## amorphous HfO2 with 6.7 F per nm², surface Hf atom (bonded to 5 O and F; 4.0 Å below the adsorbate-free surface's top heavy atom) beside reacted SiCl4 (split into Cl3Si (on O) and Cl (on Hf)), coverage 0.84 per nm²
HSE06 ΔSCF on r2SCAN+rVV10 geometries results
remark: its lab check passed, but had no case like this; one small patch, and a learned potential made the glass; the surface is metastable, as it has a lower form; its calibration, in a metal, may not carry over; other products may be lower; less sure for a transition metal in a compound
binding energy E_b of the hafnium 4f7/2 level with respect to the vacuum level of the surface without adsorbates (calibrated to one measured line): 22.57 eV